r2SCAN meta-GGA gives MnRh6Zn5 [Cmmm] a closest Mn–Rh contact distance of 2.58 Å and a closest Rh–Zn contact distance of 2.58 Å.